Simulation summary

r²SCAN with half a core hole predicts that the mean spectrum of 8 random O atoms in amorphous phase of In-Ga-Zn-O with 4:1:1 cation stoichiometry (quenched structure 2, no defects, broadening of 1 eV, energy axis shifted so the ZnO peak matches experiment) (remark: such values missed their lab check; a learned potential made the glass) has a photon energy at which the O K-edge absorption cross section first reaches 0.25 Mb of 531.73 eV, an absorption-weighted mean photon energy ⟨E⟩ at the O K edge from 528 to 548 eV of 538.68 eV, an energy position of peak 1 of 2 in the O K-edge X-ray absorption near-edge structure of 535.0 eV and an O K-edge NEXAFS peak energy (2nd peak out of 2) of 537.1 eV.
rev-vdW-DF2 gives NH2 on Rh(211) (surface cell area 1.07 nm²) (remark: the surface itself rearranges) a work function for an areal density of 15.0 adsorbates per nm² of 3.30 eV and a mean atoms-in-molecules (Bader) net charge per adsorbate at 15.0 per square nanometre of -0.30 e.
r²SCAN+rVV10 predicts that (001)-oriented polar orthorhombic HfO2 (space group Pca2_1) between short-circuited tungsten-terminated WN(0001) electrodes (8 cation layers thick, NiAs-type WN strained to match the film, abrupt interfaces, single domain, polarization referenced to cubic fluorite) (remark: not checked against measurements; the electrode is strained by up to 6.7%) has a zero-field surface-normal polarization of the local structure at mid-thickness (cubic fluorite taken as P = 0) of 58.4 μC cm⁻², an electric displacement field (D) at the film midplane of 59.5 μC cm⁻² and an εzz at the film center (relative to bulk at the same in-plane lattice) of -0.1 %.
r²SCAN molecular dynamics predicts that the recoil ejection of Si(NH2) from the surface of restructured model of amorphous Si3N4 containing NH2 and NH (entire Si(NH2) fragment knocked perpendicularly away from the surface, initially held by 3 Si–N bonds with its Si atom 2.25 Å lower than the highest atom, lateral cell area 1.16 nm², 0 K) (remark: not checked against measurements; a learned potential made the glass) has an estimated final outward KE of escaped Si(NH)(NH2) following a recoil of 15.18 eV of 0.25 eV, an estimated final outward KE of escaped Si(NH)(NH2) following a recoil of 16.01 eV of 1.07 eV and an estimated final outward KE of escaped Si(NH)(NH2) following a recoil of 17.41 eV of 2.46 eV.